Simulation summary

PBEsol ΔSCF on r²SCAN+rVV10 geometries run on amorphous SiO₂ with 4.1 OH groups/nm², C atom (in C6H16HfN2; bonded to 3 H and N; one of 2 alike) of the adsorbed product of the step O-H* + O-Hf(NEtMe)3* → (O)2Hf(NEtMe)2* + HNEtMe (earlier: Hf(NEtMe)4 binds at O-H and loses NEtMe as HNEtMe), coverage 0.69 × 10¹⁴ cm⁻² (remark: not checked against measurements; one small patch, and a learned potential made the glass; the surface is metastable, as it has a lower form; the product may have lower forms) finished: core-level C 1s binding-energy shift relative to C bonded to 3 H and N in gaseous Hf(NEtMe)4, a mean over 4 such atoms = 0.13 eV
HSE06 ΔSCF on r²SCAN+rVV10 geometries run on clean m-HfO₂(001), C atom (in C4H10Al; bonded to 2 H, C and Al) of reacted AlEt3 (split into C4H10Al (on Hf and O) and C2H5 (on Hf)), coverage 0.95 × 10¹⁴ cm⁻² (remark: not checked against measurements; the surface is metastable, as it has a lower form; other products may be lower) finished: carbon 1s core-electron binding energy shift (ΔCEBE) from C bonded to 2 H, C and Al in an isolated Al(C₂H₅)₃ molecule = -0.54 eV
r²SCAN ΔSCF on r²SCAN+rVV10 geometries run on amorphous Al₂O₃ with 7.2 OH groups/nm², C atom (in a molecule with no bond to the surface; bonded to 2 F and C; one of 2 alike) of intact adsorbed hexafluorobutadiene, coverage 0.90 × 10¹⁴ cm⁻² (remark: not checked against measurements; one small patch, and a learned potential made the glass; the surface is metastable, as it has a lower form) finished: C 1s binding energy shift relative to C bonded to 2 F and C in gas-phase C₄F₆ = -0.92 eV, ΔBE_initial-state(C 1s) vs. C bonded to 2 F and C in C₄F₆(g) = -0.14 eV, relaxation contribution to the C 1s chemical shift, referenced to carbon bonded to 2 F and one C in the free C₄F₆ molecule = -0.78 eV
r²SCAN ΔSCF on r²SCAN+rVV10 geometries run on Ru(0001) fully covered with fcc-site H, C atom (in C16H41HfN4, which has no bond to the surface; bonded to 3 H and C; one of 8 alike) of reacted Hf(NEt2)4 (turned into C16H41HfN4 (with H from the slab, with no bond to the surface)), coverage 0.63 × 10¹⁴ cm⁻² (remark: not checked against measurements; other products may be lower; the hole is probably overscreened in this small cell) finished: core-level C 1s binding-energy shift (relative to C bonded to 3 H and C in gaseous Hf(NEt2)4, after adding the adsorbate-free surface's work function) = 0.25 eV, final-state (screening) part of the C 1s shift (relative to C bonded to 3 H and C in gaseous Hf(NEt2)4, after adding the adsorbate-free surface's work function) = -1.32 eV